compound & symmetry & case & theory & result \\
\hline
TmAu3 & Pmmn & (100) surface, ending in TmAu3 over TmAu3 & r2SCAN & outer atoms move out from slab middle (Tm) -0.13 Å; outer atoms move out from slab middle (Au) 0.04 Å \\
α-Ga4GeO8 (001) & C2/m & outermost layer O, subsurface Ga & r2SCAN & outer atoms move out from slab middle (O) -0.05 Å \\
Bi2OSe2 & P4/nmm & (102) surface, ending in Bi over Bi and O & r2SCAN+rVV10 & outer atoms move out from slab middle (Bi) 0.25 Å \\
rhombohedral GaVO2 (0001) & R-3m & outermost layer a half-occupied layer of Ga, subsurface O & r2SCAN & outer atoms move out from slab middle (Ga) -0.42 Å \\
orthorhombic In2Te2S (010) & Imm2 & outermost layer InTe, subsurface S & r2SCAN+rVV10 & outer atoms move out from slab middle (Te) 0.83 Å; outer atoms move out from slab middle (In) -0.33 Å \\
monoclinic Rb8ZrMo6O24 (110) & C2/m & outermost layer O, subsurface Rb and 2 O & r2SCAN & outer atoms move out from slab middle (O) -0.12 Å \\
rhombohedral KErTe2 (10-14) & R-3m & outermost layer Te, subsurface KEr & r2SCAN+rVV10 & outer atoms move out from slab middle (Te) 0.07 Å \\
orthorhombic YSi (100) & Pnma & outermost layer Y, subsurface Si & r2SCAN & outer atoms move out from slab middle (Y) -0.18 Å \\
orthorhombic CsAlCl4 (001) & Pnma & outermost layer Cl, subsurface Cl and CsCl2 & r2SCAN+rVV10 & outer atoms move out from slab middle (Cl) 0.08 Å \\
monoclinic BaMoO3(SeO3) & P21/c & (010) slab, outermost layer a half-occupied layer of O, subsurface O, Mo, a half-occupied layer of O and Se & r2SCAN & outer atoms move out from slab middle (O) -0.21 Å \\
cubic C (110) & Fd-3m & outermost layer C, subsurface C & r2SCAN & outer atoms move out from slab middle (C) -0.17 Å \\
orthorhombic FePO4 (111) & Cmcm & outermost layer a half-occupied layer of Fe, subsurface O & r2SCAN+U & outer atoms move out from slab middle (Fe) -0.85 Å \\